DFT results

Ga4Ni3RhY2 (C222, No. 21) by r²SCAN -> N(E) within ~0.4 eV of EF 0.578 states/eV per atom
AgCu2 (P3112, No. 151), (11-20)-oriented surface, 8.4-Å-thick slab by AM05 (remark: doubtful: it includes the strain energy of another functional's geometry) -> surface energy σ 1.71 J/m^2
Ag2Al5Cu5 (P3m1, No. 156), Cu(Al)^{0} (site 5 of 5), supercell size: 48 atoms, reference: pure elements by r²SCAN (remark: doubtful) -> ΔEf -0.51 eV
CsBrF2 (P63/mmc) by r2SCAN+D4 (remark: doubtful: it includes the strain energy of another functional's geometry) -> enthalpy of formation -1.97 eV/atom